Crystal & System & Method & Lowest Wiberg bond order from Sn to Cl & Highest Wiberg bond order from Sn to Cl & Lowest Wiberg bond order from Sn to hydroxide & Highest Wiberg bond order from Sn to hydroxide \\
\hline
[SnCl$_3$(OH)$_3$]²⁻ in aqueous solution & S = 0 state in an octahedral environment & ωB97M-V/SMD//B3LYP-D4 with no outer waters & 0.51 & 0.54 & 0.53 & 0.56 \\